crystal  symmetry  system  functional  remark  result
ZnAl2O4 spinel  Fd-3m  +1.5% shear strain between [001] and [110]  GGA-PBEsol  -  strain energy 0.921 meV atom⁻¹; stress in shear 2.093 GPa
rhombohedral perovskite AlBiO3  -  -1% equibiaxial strain in (10-10)  r²SCAN  -  strain energy 2.061 meV atom⁻¹; direction-averaged in-plane stress σ_ip (positive for tension) -2.695 GPa
CoZn5Zr  P4/mmm, No. 123  -2.4% (001) biaxial strain, out-of-plane dimension fixed  MACE-MPA-0 (machine-learned potential)  -  strain energy 13.18 meV atom⁻¹; direction-averaged in-plane stress σ_ip (positive for tension) -5.829 GPa
CoPSe  P21/c, No. 14  +2.4% (100) biaxial strain, out-of-plane dimension fixed  GGA-PBEsol  doubtful: two programs disagree under PBEsol  strain energy 19.58 meV atom⁻¹
Sn3Mg2Se2Te3  Immm  +1.5% biaxial strain in the (001) plane  GGA-PBEsol  -  strain energy 3.696 meV atom⁻¹; direction-averaged in-plane stress σ_ip (positive for tension) 1.427 GPa
Mo2O8PbSr  I-4, No. 82  uniaxially strained by -0.8% along [001]  MACE-MPA-0 (machine-learned potential)  -  strain energy 0.200 meV atom⁻¹; applied uniaxial stress (σ > 0 for tension) -0.507 GPa
ordered Al0.5Ga0.5Te  Cm, No. 8  +3% (001) biaxial strain, out-of-plane dimension fixed  rVV10  -  strain energy 13.58 meV atom⁻¹; direction-averaged in-plane stress σ_ip (positive for tension) 2.118 GPa
alpha-B2O3  P3121, No. 152  uniaxially strained by -3% along [0001]  r²SCAN  -  strain energy 2.298 meV atom⁻¹; applied uniaxial stress (σ > 0 for tension) -2.156 GPa